| Formula | Space group | System | Functional | Result |
|---|---|---|---|---|
| rhombohedral Cd$_{6}$S$_{5}$Te | R3 | [1$\bar{1}$00] axis strained uniaxially by +0.5% | GW (G0W0 from r2SCAN) | calculated E$_{g}$^dir 1.879 eV |
| FePd2Se2 | Ibam | -1.6% uniaxial strain along [010] | DFT (r2SCAN) | electronic density of states near the Fermi level (within about 0.2 eV) 0.560 states/eV per atom; spin polarization ratio near the Fermi energy 3.77 %; largest atomic spin magnetic moment 2.799 μ_B |